Calculated properties

Formula  Space group  System  Theory  Calculated Eg [eV]
SmNi2P2  Fmmm  +2% biaxial strain in the (001) plane  HSE03  0.00
barium calcium bromide BaCa2Br6  P-31m  -  r2SCAN+D4  5.44
intermetallic Ir2PdGa3  P4/mmm  strained +1.5% in shear between [100] and [001]  DFT (PBEsol)  0.00
Ag3NbSe2Te2  Cmm2  -  hybrid DFT (HSE06)  1.75
NiSiO3  R-3  -  HSEsol  4.93
MgScNS  P4/mmm  -  hybrid DFT (HSE06)  1.63
La3MgN  P4/mmm  on the lattice of La3ZnN  WC  0.00
MgZn2In2O6  R3m  -  DFT (LDA)  1.00